Al6As5Sb in C222, neutral As-on-Al antisite (next to 3 As and 1 Sb), 24-atom cell, from the pure elements by r²SCAN+D4 -> energy of formation 2.37 eV
Ba4Pd3 in I-43d, cubic, neutral Ba vacancy (V_Ba), 28-atom supercell, Ba-rich conditions by r²SCAN+SOC (remark: doubtful: it includes the strain energy of another functional's geometry) -> energy of formation 1.68 eV
In8N3P2As3 in Pm, neutral N vacancy (site 2 of 3), 32-atom cell, from the pure elements by MACE-MPA-0 (machine-learned potential) -> energy of formation 0.20 eV
TiNbMo2 in Fm-3m, cubic, neutral Nb vacancy (V_Nb), 32-atom cell, μi = μi(pure element) by r2SCAN -> energy of formation 3.77 eV
ordered CuIn1.5Ga0.5 in P-4m2, tetragonal, neutral interstitial O (O_i), 24-atom cell, μi = μi(pure element) by r²SCAN+D3(BJ)-ATM (remark: doubtful: it includes the strain energy of another functional's geometry) -> energy of formation -1.45 eV
Y2Ir4GaGe3 in P-4m2, tetragonal, neutral Ir vacancy (V_Ir) (site 3 of 3), 30-atom cell, μi = μi(pure element) by r²SCAN+rVV10+SOC (remark: doubtful: it includes the strain energy of another functional's geometry) -> energy of formation 1.28 eV
TaWMo2S8 in Pm, monoclinic, neutral S vacancy (V_S) (site 4 of 8), 24-atom cell, μi = μi(pure element) by optB88-vdW (remark: doubtful: it includes the strain energy of another functional's geometry) -> energy of formation 3.63 eV
Ru2PtGa4 in I4/mmm, tetragonal, neutral antisite Ru on the Ga sublattice (Ru_Ga), 28-atom cell, μi = μi(pure element) by r²SCAN+SOC (remark: doubtful: it includes the strain energy of another functional's geometry) -> energy of formation 1.95 eV
GeSi2C2Sn in P1, triclinic, neutral antisite Sn on the Ge sublattice (Sn_Ge), 24-atom cell, μi = μi(pure element) by r2SCAN -> energy of formation 1.86 eV
Y8SiBi3Te4 in R-3m, rhombohedral, neutral Te vacancy (V_Te) (site 2 of 2), 32-atom cell, μi = μi(pure element) by PET-OMat-S (machine-learned potential) -> energy of formation 3.71 eV
ZrAuZn4 in P6/mmm, hexagonal, neutral Zr vacancy (V_Zr), 36-atom cell, μi = μi(pure element) by HSE06 (remark: doubtful: it includes the strain energy of another functional's geometry) -> energy of formation 2.11 eV
Hf4Zr3N7 in C2/m, monoclinic, neutral Hf vacancy (V_Hf) (site 2 of 2), 42-atom cell, μi = μi(pure element) by SevenNet-0 (machine-learned potential) -> energy of formation 3.01 eV